Calculated properties

Formula	Symmetry	Theory	Result
LaPdAsF	P4/nmm	r2SCAN+SOC	average DOS within approximately ±0.2 eV of the Fermi level 0.898 states/eV per atom
Ni₂AuZn₃	P4/mmm	DFT-PBEsol	minimum optical phonon frequency ω_min at the Γ point (imaginary modes negative) 53.67 cm^-1